Simulation summary

crystal, case, method, remark, result
"SiO2(101) (α-cristobalite, single SiOH: 4.9 nm⁻²)", "C atom (in C4H11NSi; bonded to 2 H and N) of the adsorbed product of the step O-SiMe2(NMe2)* + H → O-SiMe2(NMeCH2)* + H2 (earlier: SiMe2(NMe2)2 binds at O-H and loses NMe2 as HNMe2), surface coverage 0.61 nm⁻²", HSE06 ΔSCF on r2SCAN+rVV10 geometries, "its lab check passed, but had no case like this; the product may have lower forms; about the mean of a spin-split line", "core-level C 1s binding energy (from the vacuum level of the adsorbate-free surface, calibrated to one measured line) 290.61 eV"
"O-precovered Ru(0001) (0.25 ML, hcp sites, 2×2)", "C atom (bonded to 3 H and C; one of 2 alike) of intact adsorbed iPrOH, surface coverage 0.99 nm⁻²", RPBE ΔSCF on r2SCAN+rVV10 geometries, the hole is probably overscreened in this small cell, "core-level C 1s binding energy (from the Fermi level, calibrated to one measured line) 285.25 eV"